| Crystal | Case | Theory | Remark | Result |
|---|---|---|---|---|
| clean NiSi(010) (Pnma setting, b the shortest axis) | reaction MoCl5 → MoCl4* + Cl* at a full inhibitor layer of (dimethylamino)trimethylsilane (bound by SiMe3(NMe2) → SiC5H14N* + ½ H2; 0.9 per nm²), 1.13 nm² cell, gas at 10 Pa | transition-state theory on r2SCAN+rVV10 | not checked against measurements; an unconfirmed saddle; the slab has a lower form; with estimated vibrations | log10 of the fraction of impinging molecules that react at 400 °C 0.0 |
| clean TiN(100) surface | reaction [C5H9O2]* + MoO2Cl2 → Cl* + [C5H9O2]MoO2Cl* at a full inhibitor layer of pivalic acid (bound by tBuCOOH → C5H9O2* + ½ H2; 3.9 per nm²), 1.78 nm² cell, gas at 10 Pa | transition-state theory on r2SCAN+rVV10 | not checked against measurements; from a constrained structure, not a true saddle; its electronic state is in doubt; the reference layer relaxed to a lower form; with estimated vibrations | log10 of the fraction of impinging molecules that react at 400 °C -25.2 |
| gas-phase protolysis NiCp2 + HI → NiCpI + CpH | - | transition-state theory with Eckart tunneling on ωB97M-V//ωB97X-D3(BJ) | this method missed its lab check on rates | log10 per-collision reaction probability (HPL, 100 °C) -13.6; log10 per-collision reaction probability (HPL, 200 °C) -11.4; log10 per-collision reaction probability (HPL, 300 °C) -10.0; log10 per-collision reaction probability (HPL, 400 °C) -9.0 |
| a-SiO₂ (4.1 OH/nm²) | reaction [C4H10O3P]* + Ru(PhEt)(Et-chd) → [C4H10O3P]Ru(PhEt)* + Et-chd (Ru(PhEt)(Et-chd) = (1-ethyl-1,4-cyclohexadiene)(ethylbenzene)ruthenium) at a full inhibitor layer of butylphosphonic acid (bound by BuPO3H2 + OH* → PC4H10O3* + H2O; 3.4 per nm²), 1.45 nm² cell, gas at 10 Pa | transition-state theory on optB88-vdW//r2SCAN+rVV10 | not checked against measurements; no saddle was found; one patch of a glass that a learned potential made; the products lie above the transition state; the slab has a lower form; with estimated vibrations | log10 of the fraction of impinging molecules that react at 250 °C -24.7 |
| the gas-phase abstraction HfF4 + H → HfF3 + HF | - | transition-state theory with Eckart tunneling on ωB97M-V//ωB97X-D3(BJ) | not checked against measurements; strong spin-orbit coupling is left out | log10 per-collision reaction probability (HPL, 100 °C) -15.2; log10 per-collision reaction probability (HPL, 200 °C) -12.3; log10 per-collision reaction probability (HPL, 300 °C) -10.4; log10 per-collision reaction probability (HPL, 400 °C) -9.1 |
| gas-phase ligand exchange WOCl4 + Al(N(CH3)2)3 → WO(N(CH3)2)Cl3 + Al(N(CH3)2)2Cl | - | transition-state theory with Eckart tunneling on ωB97M-V//ωB97X-D3(BJ) | not checked against measurements; in ωB97M-V at 300 °C it's limited by collisions, so only an upper bound; overstated, as the saddle lies below the reactants | log10 per-collision reaction probability (HPL, 100 °C) 0.0; log10 per-collision reaction probability (HPL, 200 °C) 0.0; log10 per-collision reaction probability (HPL, 300 °C) 0.0; log10 per-collision reaction probability (HPL, 400 °C) 0.0 |
| amorphous Si2N2O with 1.7 NH2, 3.4 OH and 3.4 NH per nm² | reaction N-H* + BCl3 → N-BCl2* + HCl, 1.18 nm² cell, gas at 10 Pa | transition-state theory on HSE06-D3(BJ)//r2SCAN+rVV10 | r2SCAN+rVV10 missed its lab check on sticking probabilities; its edge-sharing tetrahedra may be unusually reactive; one patch of a glass that a learned potential made; the slab has a lower form; with estimated vibrations | log10 of the fraction of impinging molecules that react at 250 °C 0.0 |
| clean W(110) | reaction Hf(NO3)4 → HfN4O12* (with its ring open) at a full inhibitor layer of bis(dimethylamino)dimethylsilane (bound by SiMe2(NMe2)2 → SiC4H12N* + C2H6N*; 1.3 per nm²), less one molecule per cell,, 1.48 nm² cell, gas at 10 Pa | transition-state theory on optB88-vdW//r2SCAN+rVV10 | not checked against measurements; an upper limit; with estimated vibrations | log10 of the fraction of impinging molecules that react at 250 °C 0.0 |
| clean Mo(110) | reaction Mo(NMe2)4 → C8H23MoN4* + H* (by C-H scission; Mo(NMe2)4 = tetrakis(dimethylamido)molybdenum) at a full inhibitor layer of bis(dimethylamino)dimethylsilane (bound by SiMe2(NMe2)2 → SiC6H17N2* + ½ H2; 2.0 per nm²), 1.54 nm² cell, gas at 10 Pa | transition-state theory on rev-vdW-DF2//r2SCAN+rVV10 | not checked against measurements; the inhibitors move aside, over an unknown barrier; with estimated vibrations | log10 of the fraction of impinging molecules that react at 250 °C -20.7 |
| gas-phase reaction Al(CH3)3 + Si(OH)3(Si(OH)3) → Al(Si(OH)3)(CH3)2 + Si(OH)3(CH3) | second reactant: a molecular model of an oxygen vacancy, which is an Si-Si bond; surface modeled: silica | transition-state theory with Eckart tunneling on ωB97M-V//ωB97X-D3(BJ) | not checked against measurements; the pair has a much lower bound form, so the molecule may stay on the site instead; another of the model's groups binds in the highest saddle, which may lie too low | log10 per-collision reaction probability (HPL, 100 °C) -13.5; log10 per-collision reaction probability (HPL, 200 °C) -12.1; log10 per-collision reaction probability (HPL, 300 °C) -11.2; log10 per-collision reaction probability (HPL, 400 °C) -10.6 |
| the gas-phase reaction HfCpCl3 + B(OH)(OSiH3)2 → Hf(OB(OSiH3)2)Cl3 + CpH | second reactant: a molecular model of boron's hydroxyl; surface modeled: silica | transition-state theory with Eckart tunneling on ωB97M-V//ωB97X-D3(BJ) | not checked against measurements; another of the model's groups binds in the highest saddle, which may lie too low; part of the path wasn't followed, so the barrier may be higher | log10 per-collision reaction probability (HPL, 100 °C) -17.3; log10 per-collision reaction probability (HPL, 200 °C) -15.3; log10 per-collision reaction probability (HPL, 300 °C) -13.9; log10 per-collision reaction probability (HPL, 400 °C) -12.9 |
| a-Si₃N₄ slab terminated by NH₂ (4.3 nm⁻²) and NH (4.3 nm⁻²) | reaction N-H* + MoCl5 → N-MoCl4* + HCl at a full inhibitor layer of dichlorodimethylsilane (bound by SiMe2Cl2 + H* → SiC2H6Cl* + HCl; 2.6 per nm²), 1.16 nm² cell, gas at 10 Pa | transition-state theory on r2SCAN+rVV10 | not checked against measurements; from a constrained structure, not a true saddle; its edge-sharing tetrahedra may be unusually reactive; one patch of a glass that a learned potential made; the slab has a lower form; with estimated vibrations | log10 of the fraction of impinging molecules that react at 400 °C -8.0 |
| vapor-phase abstraction reaction of MoF₅ with hydrogen atoms producing MoF₄ and HF | - | transition-state theory with Eckart tunneling on ωB97M-V//ωB97X-D3(BJ) | not checked against measurements | log10 per-collision reaction probability (HPL, 100 °C) -8.2; log10 per-collision reaction probability (HPL, 200 °C) -7.0; log10 per-collision reaction probability (HPL, 300 °C) -6.2; log10 per-collision reaction probability (HPL, 400 °C) -5.7 |
| homogeneous gas-phase addition reaction Rh(acac)(1,5-COD) + SiH₄ → RhH(SiH₃)(acac)(1,5-COD) | acac: acetylacetonate, cod: 1,5-cyclooctadiene | transition-state theory with Eckart tunneling on ωB97M-V//ωB97X-D3(BJ) | this method missed its lab check on rates; may be far slower at low pressure | log10 per-collision reaction probability (HPL, 100 °C) -9.0; log10 per-collision reaction probability (HPL, 200 °C) -8.0; log10 per-collision reaction probability (HPL, 300 °C) -7.4; log10 per-collision reaction probability (HPL, 400 °C) -6.9 |
| gas-phase protolysis Rh(acac)3 + HI → Rh(acac)2I + Hacac | Hacac: acetylacetone (enol), acac: acetylacetonate | transition-state theory with Eckart tunneling on ωB97M-V//ωB97X-D3(BJ) | this method missed its lab check on rates | log10 per-collision reaction probability (HPL, 100 °C) -14.5; log10 per-collision reaction probability (HPL, 200 °C) -12.3; log10 per-collision reaction probability (HPL, 300 °C) -10.8; log10 per-collision reaction probability (HPL, 400 °C) -9.8 |
| gas-phase ligand-exchange reaction RhCl(CO)₂ + AlH₃ → RhH(CO)₂ + AlH₂Cl | - | transition-state theory with Eckart tunneling on ωB97M-V//ωB97X-D3(BJ) | not checked against measurements; in ωB97M-V at 300 °C it's limited by collisions, so only an upper bound; overstated, as the saddle lies below the reactants; the pair may be trapped as a complex | log10 per-collision reaction probability (HPL, 100 °C) 0.0; log10 per-collision reaction probability (HPL, 200 °C) 0.0; log10 per-collision reaction probability (HPL, 300 °C) 0.0; log10 per-collision reaction probability (HPL, 400 °C) 0.0 |
| clean Pt(111) | reaction Mo(NMe2)4 → C8H23MoN4* + H* (by C-H scission; Mo(NMe2)4 = tetrakis(dimethylamido)molybdenum), 1.07 nm² cell, gas at 10 Pa | transition-state theory on r2SCAN+rVV10 | this method missed its lab check on sticking probabilities; its electronic state is in doubt; with estimated vibrations | log10 of the fraction of impinging molecules that react at 250 °C 0.0 |
| a-Ta₂O₅ (4.7 OH/nm²) | reaction O-[C3H9Si]* + Ru(EtCp)2 → O-Ru(EtCp)* + [C3H9Si]EtCp (Ru(EtCp)2 = bis(ethylcyclopentadienyl)ruthenium) at a full inhibitor layer of (dimethylamino)trimethylsilane (bound by SiMe3(NMe2) + H* → SiC3H9* + C2H7N; 3.9 per nm²), 1.27 nm² cell, gas at 10 Pa | transition-state theory on rev-vdW-DF2//r2SCAN+rVV10 | not checked against measurements; from a constrained structure, not a true saddle; one patch of a glass that a learned potential made; the slab has a lower form; with estimated vibrations | log10 of the fraction of impinging molecules that react at 250 °C -63.5 |
| gas-phase reaction Hf(CH3)2Cp2 + Si(OH)(OSiH3)3 → Hf(OSi(OSiH3)3)(CH3)2Cp + CpH | second reactant: a molecular model of a lone silanol; surface modeled: silica | transition-state theory with Eckart tunneling on ωB97M-V//ωB97X-D3(BJ) | not checked against measurements; part of the path wasn't followed, so the barrier may be higher | log10 per-collision reaction probability (HPL, 100 °C) -15.5; log10 per-collision reaction probability (HPL, 200 °C) -14.1; log10 per-collision reaction probability (HPL, 300 °C) -13.1; log10 per-collision reaction probability (HPL, 400 °C) -12.4 |
| MoO₂Cl₂ + HI → MoO(OH)Cl₂I (addition, gas phase) | - | transition-state theory with Eckart tunneling on ωB97M-V//ωB97X-D3(BJ) | not checked against measurements; may be far slower at low pressure | log10 per-collision reaction probability (HPL, 100 °C) -13.7; log10 per-collision reaction probability (HPL, 200 °C) -11.8; log10 per-collision reaction probability (HPL, 300 °C) -10.4; log10 per-collision reaction probability (HPL, 400 °C) -9.5 |
| the gas-phase oxidative addition Rh(acac)(CO) + CH3OH → RhH(CH3O)(acac)(CO) | acac: acetylacetonate | transition-state theory with Eckart tunneling on ωB97M-V//ωB97X-D3(BJ) | this method missed its lab check on rates; may be far slower at low pressure | log10 per-collision reaction probability (HPL, 100 °C) -7.8; log10 per-collision reaction probability (HPL, 200 °C) -7.4; log10 per-collision reaction probability (HPL, 300 °C) -7.0; log10 per-collision reaction probability (HPL, 400 °C) -6.8 |
| a-Al₂O₃ (7.2 OH/nm²) | reaction [C5H7O2]* + Mo(C6H6)2 → [C5H7O2]Mo(C6H6)* + C6H6 at a full inhibitor layer of acetylacetone (enol) (bound by Hacac + OH* → C5H7O2* + H2O; 3.6 per nm²), 1.11 nm² cell, gas at 10 Pa | transition-state theory on r2SCAN+rVV10 | not checked against measurements; a structure isn't fully relaxed; from a constrained structure, not a true saddle; one patch of a glass that a learned potential made; the slab has a lower form; the top may be a constrained point on the way into the layer; the true top may be higher; with estimated vibrations | log10 of the fraction of impinging molecules that react at 250 °C -16.3 |
| the gas-phase protolysis Co(tmeda)Cl2 + HI → Co(tmeda)ClI + HCl | tmeda: tetramethylethylenediamine | transition-state theory with Eckart tunneling on ωB97M-V//ωB97X-D3(BJ) | this method missed its lab check on rates | log10 per-collision reaction probability (HPL, 100 °C) -5.6; log10 per-collision reaction probability (HPL, 200 °C) -5.4; log10 per-collision reaction probability (HPL, 300 °C) -5.2; log10 per-collision reaction probability (HPL, 400 °C) -5.1 |
| the gas-phase reaction HfCp2Cl2 + Si(OH)(NH2)3 → Hf(OSi(NH2)3)CpCl2 + CpH | second reactant: a molecular model of a silanol on nitride; surface modeled: silicon nitride | transition-state theory with Eckart tunneling on ωB97M-V//ωB97X-D3(BJ) | not checked against measurements; another of the model's groups binds in the highest saddle, which may lie too low | log10 per-collision reaction probability (HPL, 100 °C) -12.0; log10 per-collision reaction probability (HPL, 200 °C) -11.2; log10 per-collision reaction probability (HPL, 300 °C) -10.6; log10 per-collision reaction probability (HPL, 400 °C) -10.2 |
| amorphous TiO2 with 4.1 OH per nm² | reaction [C2H5O]* + Hf(NMe2)4 → NMe2* + [C2H5O]Hf(NMe2)3 (Hf(NMe2)4 = tetrakis(dimethylamido)hafnium) at a full inhibitor layer of ethanol (bound by EtOH + OH* → C2H5O* + H2O; 4.1 per nm²), less one molecule per cell,, 1.46 nm² cell, gas at 10 Pa | transition-state theory on HSE06-D3(BJ)//r2SCAN+rVV10 | not checked against measurements; a higher saddle may lie on the way; no saddle was found; one patch of a glass that a learned potential made; the products lie above the transition state; with estimated vibrations | log10 of the fraction of impinging molecules that react at 250 °C -1.2 |
| gas-phase abstraction reaction of MoOF₄ with CH₃ to give MoOF₃ and CH₃F | - | transition-state theory with Eckart tunneling on ωB97M-V//ωB97X-D3(BJ) | not checked against measurements | log10 per-collision reaction probability (HPL, 100 °C) -9.0; log10 per-collision reaction probability (HPL, 200 °C) -7.8; log10 per-collision reaction probability (HPL, 300 °C) -6.9; log10 per-collision reaction probability (HPL, 400 °C) -6.4 |
| gas-phase abstraction Pt(CH3)2(cod) + OH → Pt(cyclo[CH2CH2CHCHCH2CHCHCH])(CH3)2 + H2O | cod: 1,5-cyclooctadiene | transition-state theory with Eckart tunneling on ωB97M-V//ωB97X-D3(BJ) | not checked against measurements; overstated, as the saddle lies below the reactants | log10 per-collision reaction probability (HPL, 100 °C) -2.0; log10 per-collision reaction probability (HPL, 200 °C) -2.4; log10 per-collision reaction probability (HPL, 300 °C) -2.7; log10 per-collision reaction probability (HPL, 400 °C) -2.8 |
| the gas-phase protolysis WOCl4 + (CH3)3CNH2 → WO((CH3)3CNH)Cl3 + HCl | - | transition-state theory with Eckart tunneling on ωB97M-V//ωB97X-D3(BJ) | this method missed its lab check on rates | log10 per-collision reaction probability (HPL, 100 °C) -9.4; log10 per-collision reaction probability (HPL, 200 °C) -8.7; log10 per-collision reaction probability (HPL, 300 °C) -8.2; log10 per-collision reaction probability (HPL, 400 °C) -7.9 |
| bare Ru(0001) | reaction Ru(dmbd)(CO)3 → Ru(dmbd)(CO)2* + CO* (Ru(dmbd)(CO)3 = tricarbonyl(2,3-dimethylbutadiene)ruthenium) at a full inhibitor layer of aniline (bound by aniline → C6H6N* + ½ H2; 1.9 per nm²), less one molecule per cell,, 1.57 nm² cell, gas at 10 Pa | transition-state theory on r2SCAN+rVV10 | not checked against measurements; an upper limit; with estimated vibrations | log10 of the fraction of impinging molecules that react at 250 °C 0.0 |
| gas-phase ligand-exchange reaction TaF₅ + Si₂H₆ → TaHF₄ + SiH₃SiH₂F | - | transition-state theory with Eckart tunneling on ωB97M-V//ωB97X-D3(BJ) | not checked against measurements | log10 per-collision reaction probability (HPL, 100 °C) -14.1; log10 per-collision reaction probability (HPL, 200 °C) -12.1; log10 per-collision reaction probability (HPL, 300 °C) -10.8; log10 per-collision reaction probability (HPL, 400 °C) -9.9 |
| gas-phase abstraction pathway from CuI + SiH₃ to Cu + SiH₃I | - | transition-state theory with Eckart tunneling on ωB97M-V//ωB97X-D3(BJ) | not checked against measurements; overstated, as the saddle lies below the reactants | log10 per-collision reaction probability (HPL, 100 °C) 0.0; log10 per-collision reaction probability (HPL, 200 °C) -0.1; log10 per-collision reaction probability (HPL, 300 °C) -0.4; log10 per-collision reaction probability (HPL, 400 °C) -0.7 |
| gas-phase reaction Mo(cyclo[CH2CHCHCHCHCHCH])(CO)2 + Si(NH2)4 → MoH(cyclo[CH2CHCHCHCHCHCH])(NHSi(NH2)3)(CO)2 | second reactant: a molecular model of an amino group; surface modeled: silicon nitride | transition-state theory with Eckart tunneling on ωB97M-V//ωB97X-D3(BJ) | not checked against measurements | log10 per-collision reaction probability (HPL, 100 °C) -9.7; log10 per-collision reaction probability (HPL, 200 °C) -9.0; log10 per-collision reaction probability (HPL, 300 °C) -8.4; log10 per-collision reaction probability (HPL, 400 °C) -8.0 |